Computed values

The reaction [C4H9S]* + TiCl4 → Cl* + [C4H9S]TiCl3 at a full inhibitor layer of butanethiol (bound by BuSH + OH* → C4H9S* + H2O; 2.7 per nm²), less one molecule per cell, on OH-terminated amorphous TiO₂ (4.1 OH nm⁻²) (1.46 nm² supercell, gas pressure 10 Pa) was studied in transition-state theory on HSE06-D3(BJ)//r2SCAN+rVV10 (remark: not checked against measurements; in the adsorbed product the ligand only bridges to the surface; no saddle was found; one patch of a glass that a learned potential made; the products lie above the transition state; with estimated vibrations), where its log10 of the net rate per site in s⁻¹, ignoring competing reactions (150 °C) equals -5.1, its log10 of the net rate per site in s⁻¹, ignoring competing reactions (250 °C) equals -0.8 and its log10 of the net rate per site in s⁻¹, ignoring competing reactions (350 °C) equals 2.4.
Within LAK on r2SCAN geometries, an O atom (bonded to 2 In, 1 Ga and 1 Zn; 2.67 Å from the defect) at interstitial H (charge -1; as H on metal; nearest metals Zn at 1.7 Å, Zn at 1.7 Å, In at 3.0 Å, In at 3.2 Å and Ga at 3.3 Å) in a-InGaZnO (In:Ga:Zn = 3:1:2) (remark: such values missed their lab check; a learned potential made the glass; the structure isn't a minimum in HSE06; usually not the lowest form at this charge; includes a lasting rearrangement of the glass) is found to have a quadrupole coupling C_Q of ¹⁷O of 3.38 MHz.
Within ωB97M-V//ωB97X-D3(BJ), gaseous dmp⁻ (anion of: 3-dimethylaminopropyl radical) is found to have a ground-state spin multiplicity of 1.
Within r2SCAN+rVV10, the reaction Zr-O + H2O → Zr-OH + H-O of one molecule with one Zr-O bond in ZrO₂ in non-crystalline form (product structure, from one representative bond of length 2.02 Å between the attacked Zr (bound to 7 O) and the departing O (bound to 3 Zr, at 107° and 145° to the bond)) (remark: a learned potential made the glass; other bonds change too; the attacked bond doesn't fully break) is found to have a Bader charge of the attacked Zr of 2.67 e, a Bader charge of the leaving O of -1.33 e, a Bader charge of the molecule's O of -1.30 e and a Bader charge of the transferred H of 0.68 e.
Within DFT-r2SCAN, Sc-doped monoclinic ZrO₂ (P21/c) with Sc on 6.25% of cation sites and charge-compensating vacancies on 1.56% of O sites (lattice-matched to the polar phase's (001) plane under -3% biaxial strain, own minimum-energy orientation, cation disorder from a single Zr₃₀Sc₂O₆₃ SQS) (remark: not checked against measurements) is found to have an energy relative to the polar Pca21 film of -39.3 meV per formula unit.
Within RPBE//r2SCAN+rVV10, the etch step (*Si)SiF3 → *SiF + SiF2(g) (SiF2 leaving; once the site has reacted with 2 HF) on mono-H-terminated Si(100)-(2×1) (one H bonded to each dimer atom) (surface area of 1.18 nm² per cell) (remark: r2SCAN+rVV10 missed its lab check on barriers) is found to have an activation barrier of 1.93 eV, a reverse barrier (from the adsorbed products) of 0.51 eV and an overall barrier (largest rise from any state to a later one, desorption included) of 1.93 eV.
perovskite (SrTiO₃)_4 containing 1 substitutional Hf at Ti positions ((001) layer biaxially strained by 0%, P1 space group) was studied in r2SCAN+rVV10 (remark: not checked against measurements; for one orientation of the dopants), where its largest displacement of O from its ideal site equals 0.35 Å.
the reaction CH₂CHC* + O* → CHCHC* + OH* on the Co(0001) surface was studied in optB88-vdW//rev-vdW-DF2 (remark: not checked against measurements), where its reaction energy (each species adsorbed separately) equals 0.28 eV.